DFT results

HfZr3CN3 (space group Pm-3m) by r²SCAN => electrons per atom (filled shells, N 2p) 4.2, band centre from the Fermi level (filled shells, N 2p) -5.33 eV
La4NiPd3 (space group Pmm2) by r²SCAN => electrons per atom (filled shells, Pd 4d) 9.2, band centre from the Fermi level (filled shells, Pd 4d) -3.45 eV
Zr4Co3Ni (space group Pmm2) by r²SCAN => electrons per atom (filled shells, Zr 4d) 3.1, band centre from the Fermi level (filled shells, Zr 4d) -2.21 eV, electrons per atom (filled shells, Co 3d) 7.9, band centre from the Fermi level (filled shells, Co 3d) -1.93 eV, electrons per atom (filled shells, Ni 3d) 8.8, band centre from the Fermi level (filled shells, Ni 3d) -2.24 eV
CsEu(BH4)3 (space group P21212) by r²SCAN => electrons per atom (filled shells, Cs 5p) 6.0, band centre from the valence band top (filled shells, Cs 5p) -10.05 eV, electrons per atom (filled shells, Eu 5d) 1.0, band centre from the valence band top (filled shells, Eu 5d) -6.68 eV, electrons per atom (filled shells, Eu 4f) 7.0, band centre from the valence band top (filled shells, Eu 4f) -0.06 eV
PaFe4P12 (space group Im-3) by r²SCAN => electrons per atom (filled shells, P 3p) 3.4, band centre from the valence band top (filled shells, P 3p) -4.89 eV
ScCo4In (space group P63mc) by r²SCAN => electrons per atom (filled shells, Sc 3d) 2.0, band centre from the Fermi level (filled shells, Sc 3d) -2.31 eV, electrons per atom (filled shells, Co 3d) 7.8, band centre from the Fermi level (filled shells, Co 3d) -2.77 eV, electrons per atom (filled shells, In 5s) 1.2, band centre from the Fermi level (filled shells, In 5s) -6.85 eV
Na3La2(BO3)3 (space group Amm2) by r²SCAN => electrons per atom (filled shells, O 2p) 4.9, band centre from the valence band top (filled shells, O 2p) -2.19 eV
ordered SrIn1.5Al0.5 (space group P3m1) by r²SCAN => electrons per atom (filled shells, In 5s) 1.2, band centre from the Fermi level (filled shells, In 5s) -6.02 eV, electrons per atom (filled shells, In 5p) 2.5, band centre from the Fermi level (filled shells, In 5p) -2.38 eV, electrons per atom (filled shells, Al 3p) 2.4, band centre from the Fermi level (filled shells, Al 3p) -2.43 eV